Simulation summary

crystal	case	functional	remark	infrared intensity (per cell, field normal to the surface) [km/mol]
α-cristobalite SiO2(101) with 4.9 single silanols per nm²	band of the Si-O stretch of OH bonded to Si (mixed with the motion of the slab's own bonds; 3 modes per cell) at the reacting site after the step O-HfCl3* + HCOOH → O-HfCl2(O2CH)* + HCl (earlier: HfCl4 binds at O-H and loses Cl as HCl), 1.6 nm² cell	GGA-PBEsol	not checked against measurements; another conformer than in r2SCAN+rVV10; the product may have lower forms	69